{"compound": "amorphous indium zinc oxide with an atomic In:Zn ratio of 1:3", "system": "In atom (neighbours O at 2.07, 2.11, 2.11, 2.14 and 2.44 Å; nearest metal Zn at 2.93 Å; 4.7 Å from the defect) at an O vacancy (charge +1; the missing O was bonded to 2 In and 1 Zn; nearest metals Zn at 1.8 Å, In at 2.2 Å, In at 2.3 Å, Zn at 3.2 Å and Zn at 3.3 Å)", "method": "HSE06 on r²SCAN geometries", "remark": "a learned potential made the glass; it may ionize in a larger cell; this form is never the stable one in HSE06", "s contribution to the local spin moment in the PAW sphere [electrons]": 0.007, "spin-up minus spin-down p occupancy of the atom's PAW sphere [electrons]": 0.004, "d-orbital spin population in the atom's PAW sphere [electrons]": 0.000}
{"compound": "amorphous oxide with a metal composition of In:Ga:Zn = 1:3:2", "system": "Ga atom (bonded to 4 O; 3.69 Å from the defect) at an O vacancy (charge 0; the missing O was bonded to 2 In and 1 Ga; nearest metals In at 1.6 Å, Ga at 1.9 Å, In at 2.0 Å, Ga at 3.2 Å and Ga at 3.2 Å)", "method": "LAK on r²SCAN geometries", "remark": "such values missed their lab check; a learned potential made the glass", "C_Q(⁷¹Ga) [MHz]": -16.2}
{"compound": "H2 adsorbed on Rh(211) precovered with 15.0 H per nm²", "system": "1.07 nm² cell", "method": "rev-vdW-DF2", "remark": "a pose with a barely broken bond is lower; an adsorbed state may be short-lived; only a state on top of the layer, and a chemisorbed one may have been missed; it may split as it lands", "q_Bader(ads) [e]": -0.01, "ΔWF on adsorption [eV]": -0.01, "top harmonic vibrational frequency of the adsorbed species [cm^-1]": 4272}
{"compound": "gaseous InMe(OAc)", "system": "name: (acetato)(methyl)indium", "method": "ωB97X-D3(BJ)", "Hirshfeld atomic charge of In [e]": 0.48, "Hirshfeld charge of the methyl ligand [e]": -0.14, "Hirshfeld charge on the acetato ligand [e]": -0.35, "Hirshfeld spin on In": 0.69, "Hirshfeld-partitioned spin population of the methyl fragment": 0.23, "Hirshfeld spin population on the acetato ligand": 0.08}
{"compound": "an isolated pair of neutral Ta and Ir atoms", "system": "lowest electronic state found, relative to the separate atoms", "method": "scalar-relativistic ωB97M-V", "remark": "not checked against measurements; lacks spin-orbit coupling, which matters here", "pair potential V(r) at r = 1.1 Å [eV]": 166.1, "pair potential V(r) at r = 1.2 Å [eV]": 99.22, "pair potential V(r) at r = 1.3 Å [eV]": 58.39, "pair potential V(r) at r = 1.4 Å [eV]": 32.97, "pair potential V(r) at r = 1.5 Å [eV]": 17.32, "pair potential V(r) at r = 1.6 Å [eV]": 7.772}
{"compound": "α-cristobalite SiO2(101) with 4.9 single silanols per nm²", "system": "reaction O-Hf(NEt2)3* + H2S → O-Hf(NEt2)2(SH)* + HNEt2 (co-reactant's ligand exchange; following O-H* + Hf(NEt2)4 → O-Hf(NEt2)3* + HNEt2; the grafted Hf is bonded to one O and one OH of the surface), 1.63 nm² cell", "method": "rev-vdW-DF2//r²SCAN+rVV10", "remark": "not checked against measurements", "ΔE_ads before reaction (negative if bound) [eV]": -0.43, "reaction energy with both reactants and products at infinite separation [eV]": -0.15, "E(separated products, best site found) − E(separated reactants) [eV]": -0.46, "pre-desorption reaction energy, from separated reactants to adsorbed products [eV]": -0.58, "desorption energy of the gaseous product [eV]": 0.43}
{"compound": "isolated titanium atom on a free-standing hexagonal BN monolayer with a single boron vacancy", "system": "landing site, 71 atoms in the sheet supercell", "method": "r²SCAN+rVV10", "highest occupied molecular orbital (HOMO) energy with respect to the vacuum on the atom's side of the sheet [eV]": -3.70, "lowest unoccupied molecular orbital (LUMO) energy with respect to the vacuum on the atom's side of the sheet [eV]": -2.39}
{"compound": "Si substituting for Co at the coincidence interface of B20 CoSi(001) with Ta-terminated WC-type TaN(0001)", "system": "8:21 surface-cell coincidence at 0° rotation, TaN strained by -0.5% and -1.5%, one antisite atom per 1.54 nm²", "method": "r2SCAN", "remark": "this method missed its lab check; an idealized interface, with no sites tried inside the TaN; the host has moments that may be an artifact; the interface was relaxed in a higher electronic state; the conductor would break within itself first", "Rice–Wang ΔW_sep per antisite atom, antisite on the TaN fracture surface (negative = embrittling) [eV]": -0.82, "ΔW_sep, antisite on the TaN fracture surface, per unit area [J m-2]": -0.09}
{"compound": "amorphous indium gallium oxide with an atomic In:Ga ratio of 2:1", "system": "O atom (bonded to 2 In and 1 Ga; 1.62 Å from the defect) at interstitial H (charge -1; as a hydroxyl; nearest metals Ga at 2.4 Å, In at 2.7 Å, In at 2.8 Å, In at 2.8 Å and In at 3.2 Å)", "method": "LAK on r²SCAN geometries", "remark": "such values missed their lab check; a learned potential made the glass; it may ionize in a larger cell; metals trap two of the electrons, and in HSE06 such forms are almost never as stable as charge +1", "C_Q(¹⁷O) [MHz]": 2.08}
{"compound": "an adlayer of atomic C on Al-terminated Al3Ta(110)", "system": "1.4 nm² cell", "method": "rev-vdW-DF2", "remark": "the surface itself rearranges; lies above a mixture of thinner and denser layers in rev-vdW-DF2", "Φ at 2.2 adsorbates per nm² [eV]": 4.05, "layer-averaged Bader charge of the adsorbates at a surface density of 2.2 nm⁻² [e]": -2.43, "Φ at 4.3 adsorbates per nm² [eV]": 4.20, "Φ at 6.5 adsorbates per nm² [eV]": 4.28, "layer-averaged Bader charge of the adsorbates at a surface density of 6.5 nm⁻² [e]": -2.52, "Φ at 8.6 adsorbates per nm² [eV]": 4.21}
{"compound": "bare Ru(0001) as against amorphous SiO2 with 4.1 × 10¹⁴ OH/cm²", "system": "initial uptake of pentakis(dimethylamido)tantalum with no inhibitor, precursor partial pressure 10 Pa", "method": "transition-state theory on rev-vdW-DF2//r²SCAN+rVV10 (no better than guessing on published processes)", "remark": "this method missed its lab check on sticking probabilities; first steps on ideal surfaces, not a film's selectivity; one patch of a glass that a learned potential made; the slab has a lower form; this approach missed its lab check on selectivity; uptake on Ru(0001) may be too high", "lg of the substrate-to-substrate uptake rate ratio, Ru(0001) divided by SiO2, T = 150 °C": 0.0, "lg of the substrate-to-substrate uptake rate ratio, Ru(0001) divided by SiO2, T = 250 °C": 0.0, "lg of the substrate-to-substrate uptake rate ratio, Ru(0001) divided by SiO2, T = 350 °C": 0.0}
{"compound": "TiSi2", "space_group": "Fddd", "system": "randomly placed interstitial N atoms, 6.2 defects per 100 lattice sites", "method": "LDA on PBEsol geometries", "electronic density of states at the Fermi energy, N(EF) [states/(eV atom)]": 0.38}
{"compound": "neutral loss of OH on electron ionization of gaseous YO(OH) (products: YO⁺ + OH + 2 e⁻)", "method": "ωB97M-V//ωB97X-D3(BJ)", "remark": "not checked against measurements", "0 K thermochemical limit for the reaction [eV]": 10.65}
{"compound": "Al_Mo defect in an MIM stack of amorphous Al2O3 between Mo(110) electrodes with an excess of 6.2 O/nm²", "system": "site coordinated to 6 Mo and 3 O, 1.0 Å from the electrode's surface plane at interface 1, 8.9×10¹³ cm⁻²", "method": "PBEsol", "remark": "one site in one model; only its sign was checked against measurements", "ΔΦB,n (> 0 when the effective work function increases) [eV]": -0.04}
{"compound": "TiO2 (anatase, 12 f.u.) with 2 of the Ti sites occupied by Gd and 1 of the O sites vacant", "system": "most stable of the configurations tested, unstressed, P1 space group, axes in the ideal anatase setting with a ≤ b", "method": "PBEsol on r²SCAN+rVV10 geometries", "remark": "this method missed its lab check; the anatase cell is partly reconstructed", "high-frequency dielectric constant along a": 5.98, "high-frequency dielectric constant along b": 5.74, "high-frequency relative permittivity parallel to the c axis": 6.02}
{"compound": "loss of neutral CF3 on electron ionization of gas-phase P(CF3) to leave P⁺ and 2 free electrons", "method": "B2GP-PLYP-D3(BJ)//ωB97X-D3(BJ)", "remark": "not checked against measurements", "0 K thermochemical limit for the reaction [eV]": 12.88}
{"compound": "chromium–lead neutral-atom pair in isolation", "system": "lowest state found, referenced to the free atoms", "method": "scalar-relativistic CCSD(T)", "remark": "not checked against measurements; less sure, as one determinant describes the pair poorly", "pair potential V(r) at r = 0.5 Å [eV]": 2533.7}
{"compound": "a free-standing (011) film of 6 cation layers cut from polar orthorhombic (Pca21) Hf0.5Zr0.5O2", "system": "polar axis c, Hf and Zr in alternate planes, with 1 × (F⁻ added on the positive face and O replaced by F on the negative face) per 37 Å² cell", "method": "HSE06 on r²SCAN+rVV10 geometries", "remark": "not checked against measurements; the k-mesh can miss a band edge", "ionisation energy EI on the P+ side [eV]": 8.86, "ionization potential of the negatively polarized surface [eV]": 6.83, "EA (positive polar face) [eV]": 3.84, "electron affinity (EA) on the face with negative polarisation charge [eV]": 1.81, "calculated energy gap (counting any surface states) [eV]": 5.02}
{"compound": "Ta(CH3)2NCl2_ad on N-term. ε-TaN(10-11)", "method": "RPBE//rev-vdW-DF2", "remark": "the same calculation in rev-vdW-DF2 missed its lab check; some starts fell apart, so it may be short-lived", "energy of formation from Ta(s), CH4(g), HCl(g), NH3(g) and H2(g) [eV]": -2.48}
{"compound": "wurtzite AlN with Sc on 16.7% of the cation sites, with the dopants confined to every second basal plane", "system": "stress-free, Al40Sc8N48 cell, uniform polarization reversal through the layered hexagonal structure", "method": "r2SCAN", "remark": "not checked against measurements", "transition-state energy for polarization switching, relative to the initial polar state [meV per formula unit]": 167.5, "reaction energy of polarization switching, E_final − E_initial, without dopant rearrangement [meV per formula unit]": 0.0}
{"compound": "Si-O bond breaking by HF (aqueous, SiO_xN_y cluster model SiF3-OSi(NH2)3)", "system": "3 additional explicit water molecules, 1 M etchant, associative mechanism", "method": "r²SCAN-D4/SMD//B3LYP-D4", "remark": "this method missed its lab check", "Δ‡G at 25 °C (greatest increase from the reactants or any preceding local minimum, counting those off the path) [kJ/mol]": 33.2, "log10 k (Eyring, per bond, k in s⁻¹, 25 °C, 1 M etchant)": 7.0}
{"compound": "gas-phase dissociation RhCp(NCMe)⁺ → RhCp⁺ + MeCN", "system": "NCMe: acetonitrile", "method": "ωB97M-V//ωB97X-D3(BJ)", "remark": "not checked against measurements", "dissociation energy at 0 K [eV]": 2.00}
{"compound": "elementary step SiH* → H* + Si* on the Si-terminated TaSi2(10-12) slab", "method": "harmonic transition-state theory on RPBE//rev-vdW-DF2", "log10(kf/s⁻¹) at 200 °C": 7.4, "log10(kf/s⁻¹) at 300 °C": 8.4, "log10(kf/s⁻¹) at 400 °C": 9.1, "log10 of the backward rate constant in site⁻¹ s⁻¹ at 300 °C and unit coverages": 8.7}
{"compound": "aqueous cleavage of the Si-O bond of Si(C3H7)(OH)2-OSiH3 (a cluster model of a low-k film or a silane's monolayer) by F⁻", "system": "3 additional explicit water molecules, 1 M etchant, associative mechanism", "method": "r²SCAN-D4/SMD//B3LYP-D4", "remark": "this method missed its lab check", "Gibbs free energy barrier at 25 °C (largest rise from the reactants or any preceding minimum) [kJ/mol]": 59.9, "log10 k (Eyring, per bond, k in s⁻¹, 25 °C, 1 M etchant)": 2.3}